DFT results

DFT-PBE run on anti-rutile Ti2N (remark: without LO-TO splitting) finished: ω_max(Γ) = 628 1/cm
DFT-PBEsol run on SrGa2 [P6/mmm] finished: density of states at the Fermi level = 0.421 states/eV per atom, Fermi velocity averaged over the Fermi surface = 5.868 10⁵ m/s